Calculated properties

- ceria (CeO₂), Re_Ce: DD-RSH-CAM (remark: this charge state isn't settled) distance from the Re atom to its nearest neighbour, O (charge -1) 1.88 Å, displacement of the Re atom from the lattice site (charge -1) 0.24 Å